Calculated properties

| Compound | Space group | Case | Method | Remark | Result |
|---|---|---|---|---|---|
| CoMn$_3$Si$_4$Y$_2$ | P$\bar{4}$m2 | - | DFT-r2SCAN | doubtful | polycrystalline shear modulus in the Voigt-Reuss-Hill approximation 87.03 GPa; E$_{VRH}$ 210.0 GPa; stiffness matrix element C11 201.2 GPa; stiffness matrix element C12 74.73 GPa; stiffness matrix element C13 75.15 GPa; stiffness matrix element C33 220.5 GPa |
| AgScSrTe$_3$ | Cmcm | - | PET-OMAD-S (machine-learned potential) | - | polycrystalline shear modulus in the Voigt-Reuss-Hill approximation 17.32 GPa; E$_{VRH}$ 45.49 GPa; Poisson's ratio (Voigt–Reuss–Hill average) 0.313; isotropic aggregate V$_P$ 3.212 km/s; polycrystalline transverse sound velocity 1.675 km/s; θ$_D$ from elastic constants 183.9 K |
| BaNiO8S2 | R-3 | - | SevenNet-0 (machine-learned potential) | - | polycrystalline shear modulus in the Voigt-Reuss-Hill approximation 28.07 GPa; E$_{VRH}$ 71.05 GPa; stiffness matrix element C11 104.4 GPa; stiffness matrix element C12 34.75 GPa; stiffness matrix element C13 33.95 GPa; stiffness matrix element C33 58.65 GPa |
| Cd$_2$Mg$_5$S$_4$Se$_3$ | R3m | - | PET-OMat-S (machine-learned potential) | - | polycrystalline shear modulus in the Voigt-Reuss-Hill approximation 17.62 GPa; E$_{VRH}$ 47.26 GPa; stiffness matrix element C11 77.82 GPa; stiffness matrix element C12 37.84 GPa; stiffness matrix element C13 32.86 GPa; stiffness matrix element C33 84.14 GPa |
| F$_6$RbU | R$\bar{3}$ | - | DFT-r2SCAN | doubtful | polycrystalline shear modulus in the Voigt-Reuss-Hill approximation 9.48 GPa; E$_{VRH}$ 23.92 GPa; stiffness matrix element C11 40.87 GPa; stiffness matrix element C12 12.04 GPa; stiffness matrix element C13 3.18 GPa; stiffness matrix element C33 34.17 GPa |
| Au$_2$S$_3$SeSiZn | Cm | - | PET-OMat-S (machine-learned potential) | - | polycrystalline shear modulus in the Voigt-Reuss-Hill approximation 12.07 GPa; E$_{VRH}$ 29.11 GPa; Poisson's ratio (Voigt–Reuss–Hill average) 0.206; isotropic aggregate V$_P$ 2.369 km/s; polycrystalline transverse sound velocity 1.442 km/s; θ$_D$ from elastic constants 165.1 K |
| FeTa$_4$Ti | C2/m | - | SevenNet-0 (machine-learned potential) | - | polycrystalline shear modulus in the Voigt-Reuss-Hill approximation 32.74 GPa; E$_{VRH}$ 93.07 GPa; Poisson's ratio (Voigt–Reuss–Hill average) 0.421; isotropic aggregate V$_P$ 4.198 km/s; polycrystalline transverse sound velocity 1.546 km/s; θ$_D$ from elastic constants 204.4 K |
| La$_3$Pb$_7$ | Cmmm | - | PET-OMat-S (machine-learned potential) | - | polycrystalline shear modulus in the Voigt-Reuss-Hill approximation 23.89 GPa; E$_{VRH}$ 60.44 GPa; Poisson's ratio (Voigt–Reuss–Hill average) 0.265; isotropic aggregate V$_P$ 2.754 km/s; polycrystalline transverse sound velocity 1.557 km/s; θ$_D$ from elastic constants 163.3 K |
| CoRu$_4$ | Immm | - | PET-OMat-S (machine-learned potential) | - | polycrystalline shear modulus in the Voigt-Reuss-Hill approximation 153.8 GPa; E$_{VRH}$ 385.7 GPa; Poisson's ratio (Voigt–Reuss–Hill average) 0.254; isotropic aggregate V$_P$ 6.330 km/s; polycrystalline transverse sound velocity 3.636 km/s; θ$_D$ from elastic constants 508.4 K |
| Li$_5$PSe | P4/mmm | - | MACE-MPA-0 (machine-learned potential) | - | polycrystalline shear modulus in the Voigt-Reuss-Hill approximation 30.95 GPa; E$_{VRH}$ 74.50 GPa; stiffness matrix element C11 94.27 GPa; stiffness matrix element C12 1.24 GPa; stiffness matrix element C13 30.22 GPa; stiffness matrix element C33 65.01 GPa |
| ordered Mg$_{0.25}$Hg$_{0.25}$Zn$_{0.5}$Te | R3m | - | MACE-MPA-0+D3(BJ) (machine-learned potential) | - | polycrystalline shear modulus in the Voigt-Reuss-Hill approximation 15.07 GPa; E$_{VRH}$ 40.75 GPa; stiffness matrix element C11 71.18 GPa; stiffness matrix element C12 36.01 GPa; stiffness matrix element C13 29.78 GPa; stiffness matrix element C33 79.24 GPa |
| CaGdSSe | P4mm | - | SevenNet-0 (machine-learned potential) | not the ground state | polycrystalline shear modulus in the Voigt-Reuss-Hill approximation 28.45 GPa; E$_{VRH}$ 73.92 GPa; stiffness matrix element C11 97.90 GPa; stiffness matrix element C12 63.06 GPa; stiffness matrix element C13 25.05 GPa; stiffness matrix element C33 130.5 GPa |
| ordered Cd$_{0.5}$Hg$_{0.5}$Se$_{0.25}$Te$_{0.75}$ | P3m1 | - | DFT-PBEsol | - | polycrystalline shear modulus in the Voigt-Reuss-Hill approximation 13.17 GPa; E$_{VRH}$ 35.86 GPa; stiffness matrix element C11 61.25 GPa; stiffness matrix element C12 37.04 GPa; stiffness matrix element C13 29.60 GPa; stiffness matrix element C33 73.08 GPa |
| C$_4$Mo$_3$Nb | Fmm2 | - | PET-OMat-S (machine-learned potential) | - | polycrystalline shear modulus in the Voigt-Reuss-Hill approximation 202.6 GPa; E$_{VRH}$ 502.5 GPa; Poisson's ratio (Voigt–Reuss–Hill average) 0.240; isotropic aggregate V$_P$ 8.451 km/s; polycrystalline transverse sound velocity 4.941 km/s; θ$_D$ from elastic constants 739.6 K |
| Ni2AgPb | P4/mmm | - | MACE-MPA-0 (machine-learned potential) | - | polycrystalline shear modulus in the Voigt-Reuss-Hill approximation 32.39 GPa; E$_{VRH}$ 87.73 GPa; highest phonon frequency at q = 0 for the cell used in the calculation 167.1 cm⁻¹; energy relative to the I4/mmm phase 20.22 meV/atom; Poisson's ratio (Voigt–Reuss–Hill average) 0.354; isotropic aggregate V$_P$ 3.546 km/s |
| ordered In$_{0.5}$Al$_{0.5}$P$_{0.5}$Sb$_{0.5}$ | P3m1 | - | PBEsol+D3 | - | polycrystalline shear modulus in the Voigt-Reuss-Hill approximation 28.70 GPa; E$_{VRH}$ 74.43 GPa; stiffness matrix element C11 103.4 GPa; stiffness matrix element C12 43.69 GPa; stiffness matrix element C13 31.55 GPa; stiffness matrix element C33 129.9 GPa |
| ordered GaP$_{0.375}$Sb$_{0.625}$ | P3m1 | - | PET-OMAD-S (machine-learned potential) | - | polycrystalline shear modulus in the Voigt-Reuss-Hill approximation 29.50 GPa; E$_{VRH}$ 75.40 GPa; stiffness matrix element C11 96.07 GPa; stiffness matrix element C12 39.91 GPa; stiffness matrix element C13 29.40 GPa; stiffness matrix element C33 120.9 GPa |
| Al$_3$Rh$_4$Sc | R$\bar{3}$m | fixed ScRh$_4$Ga$_3$ cell | MACE-MPA-0 (machine-learned potential) | - | polycrystalline shear modulus in the Voigt-Reuss-Hill approximation 81.80 GPa; E$_{VRH}$ 211.1 GPa; stiffness matrix element C11 278.7 GPa; stiffness matrix element C12 113.8 GPa; stiffness matrix element C13 105.8 GPa; stiffness matrix element C33 301.3 GPa |
| Fe$_2$NiPd$_3$ | C2/m | - | EAM (force field) | - | polycrystalline shear modulus in the Voigt-Reuss-Hill approximation 51.21 GPa; E$_{VRH}$ 139.8 GPa; Poisson's ratio (Voigt–Reuss–Hill average) 0.365; isotropic aggregate V$_P$ 4.859 km/s; polycrystalline transverse sound velocity 2.240 km/s; θ$_D$ from elastic constants 317.3 K |
| Fe$_7$Ti$_6$ | R$\bar{3}$m | - | MACE-MPA-0 (machine-learned potential) | - | polycrystalline shear modulus in the Voigt-Reuss-Hill approximation 48.01 GPa; E$_{VRH}$ 129.1 GPa; stiffness matrix element C11 233.9 GPa; stiffness matrix element C12 116.4 GPa; stiffness matrix element C13 99.83 GPa; stiffness matrix element C33 166.2 GPa |
| AlBiCd$_2$O$_6$ | R3 | - | SevenNet-0 (machine-learned potential) | - | polycrystalline shear modulus in the Voigt-Reuss-Hill approximation 55.90 GPa; E$_{VRH}$ 145.9 GPa; stiffness matrix element C11 250.8 GPa; stiffness matrix element C12 124.6 GPa; stiffness matrix element C13 79.77 GPa; stiffness matrix element C33 134.7 GPa |
| Al$_5$CoCu | R3m | - | PET-OMat-S (machine-learned potential) | - | polycrystalline shear modulus in the Voigt-Reuss-Hill approximation 48.43 GPa; E$_{VRH}$ 125.8 GPa; stiffness matrix element C11 152.7 GPa; stiffness matrix element C12 72.87 GPa; stiffness matrix element C13 69.87 GPa; stiffness matrix element C33 214.3 GPa |
| WRuCo | P63/mmc | - | PET-OMat-S (machine-learned potential) | - | polycrystalline shear modulus in the Voigt-Reuss-Hill approximation 143.8 GPa; E$_{VRH}$ 369.3 GPa; stiffness matrix element C11 530.1 GPa; stiffness matrix element C12 219.1 GPa; stiffness matrix element C13 140.2 GPa; stiffness matrix element C33 514.5 GPa |
| In$_2$N$_4$SnZn | Pm | - | DFT-r2SCAN | - | polycrystalline shear modulus in the Voigt-Reuss-Hill approximation 60.06 GPa; E$_{VRH}$ 157.8 GPa; Poisson's ratio (Voigt–Reuss–Hill average) 0.313; isotropic aggregate V$_P$ 5.749 km/s; polycrystalline transverse sound velocity 2.998 km/s; θ$_D$ from elastic constants 408.7 K |